We ran r²SCAN on a Ga atom (bonded to 4 O at 1.83 to 1.86 Å) (the higher in coupling of 2 such) in amorphous InGaZnO4 of low density (5.53 g/cm³) (defect-free, quenched sample 4) (remark: such values missed their lab check; a learned potential made the glass) and found that its ⁷¹Ga QCC (C_Q) is 18.1 MHz and its EFG asymmetry parameter η is 0.44.